Computed values

We ran LDA on rescaled PBEsol geometries on the (112) cubic cobalt metal surface [Fm$\bar{3}$m, cubic] (unreconstructed (111) vicinal) (remark: not checked against measurements) and found that its work function is 4.95 eV. When Co (fcc, Fm-3m) is measured, the work function is 5 eV. We ran r²SCAN+rVV10 on rev-vdW-DF2 geometries on an ordered monolayer of the carboxylic acid C13H10O2 (R-COOH → RCOO* + H*, R = biphenyl-4-yl, H* on a surface anion) on bare rutile TiO$_2$(110) (molecules packed at 2.61 per nm², 1 to a cell) (remark: this kind of calculation missed its lab check; sensitive to the slab's thickness; such changes were mostly too negative) and found that its change in work function on coating (the step in the vacuum level, with no band bending) is -1.47 eV. When chlorine replacing oxygen neighboring tantalum replacing zirconium in monoclinic zirconium oxide [P2$_1$/c, monoclinic] (charge 0, spin 1, on the O site with 3 Zr at a mean 2.09 Å, about C1 symmetry, nucleus: Zr with 6 O at 2.03 to 2.26 Å and 1 Cl at 2.61 Å, 3.63 Å from the atom with the most spin) is calculated with PBEsol on HSE06 geometries, the net spin on the atom (in its Voronoi cell) is 0.015 electrons. When the reaction O-AlEt2* + H2O → O-AlEt(OH)* + C2H6 (co-reactant's ligand exchange; following O-H* + AlEt3 → O-AlEt2* + C2H6; the grafted Al is bonded to one O and one OH of the surface) on hydroxylated monoclinic HfO2(-111), with 2.3 terminal OH and 2.3 bridging OH per nm² (1.31 nm² cell) is calculated with transition-state theory on r²SCAN+rVV10 (remark: this method missed its lab check on barriers; a higher saddle may lie on the way; the barrier may be largely the molecule's release from another site), the log10 of the rate of crossing the barrier in s⁻¹ (from the gas at 1 Torr, per free site, 400 °C) is 5.0, the log10 of the rate constant of crossing the barrier in s⁻¹ (from the adsorbed state, 100 °C) is -0.3, the log10 of the rate constant of crossing the barrier in s⁻¹ (from the adsorbed state, 200 °C) is 2.5, the log10 of the rate constant of crossing the barrier in s⁻¹ (from the adsorbed state, 300 °C) is 4.3 and the log10 of the rate constant of crossing the barrier in s⁻¹ (from the adsorbed state, 400 °C) is 5.5.